Calculated properties

lanthanum scandium sulfide (LaSc3S4) (space group No. 221) / r2SCAN / electronic DOS in a window of about ±0.2 eV centered on the Fermi energy: 0.576 states/eV per atom
CdHg2STe2 (space group No. 21) / r2SCAN / electronic DOS in a window of about ±0.2 eV centered on the Fermi energy: 0.022 states/eV per atom
InGa3N3As (space group No. 8), biaxially strained by +3% in the (010) plane, cell otherwise fixed / PBEsol / electronic DOS in a window of about ±0.2 eV centered on the Fermi energy: 0.093 states/eV per atom / E(ε) − E(0): 23.23 meV per atom / half-trace of the in-plane stress tensor (compression negative): 7.818 GPa
CuSn2 intermetallic (space group No. 225) / mBEEF (remark: doubtful) / electronic DOS in a window of about ±0.2 eV centered on the Fermi energy: 0.476 states/eV per atom / avg. Fermi velocity vF: 11.07 10⁵ m/s
TaRu3Al2 intermetallic (space group No. 65) / HSEsol / electronic DOS in a window of about ±0.2 eV centered on the Fermi energy: 0.198 states/eV per atom
NbCd3 (space group Pm-3m) / WC / electronic DOS in a window of about ±0.2 eV centered on the Fermi energy: 0.441 states/eV per atom / avg. Fermi velocity vF: 4.635 10⁵ m/s
Ba2SrCaCd intermetallic (space group No. 123) / r²SCAN-L / electronic DOS in a window of about ±0.2 eV centered on the Fermi energy: 1.608 states/eV per atom
MgScAuPt intermetallic (space group No. 99) / TM / electronic DOS in a window of about ±0.2 eV centered on the Fermi energy: 0.443 states/eV per atom / avg. Fermi velocity vF: 6.864 10⁵ m/s / Drude plasma energy ħω_p averaged over directions: 6.414 eV / ab-plane unscreened plasma frequency: 6.234 eV / c-axis Drude plasma frequency: 6.759 eV / ρ0λ averaged over transport directions: 9.596 10⁻¹⁶ Ω m²
Ga2Se2Te (space group No. 166), lattice fixed to that of Sb2Se2Te / MGGAC / electronic DOS in a window of about ±0.2 eV centered on the Fermi energy: 0.353 states/eV per atom
Hf3SSe3Te2 (space group No. 156) / rev-vdW-DF2 / electronic DOS in a window of about ±0.2 eV centered on the Fermi energy: 0.231 states/eV per atom
AgZrRuRh (space group F-43m) / HSEsol / electronic DOS in a window of about ±0.2 eV centered on the Fermi energy: 0.821 states/eV per atom / avg. Fermi velocity vF: 3.757 10⁵ m/s / Hill-averaged shear modulus GH: 54.41 GPa / Hill-averaged Young's modulus: 149.4 GPa / elastic stiffness constant C11: 234.3 GPa / elastic stiffness constant C12: 177.4 GPa
RhIr2 intermetallic (space group No. 164) / PBEsol+SOC / electronic DOS in a window of about ±0.2 eV centered on the Fermi energy: 1.019 states/eV per atom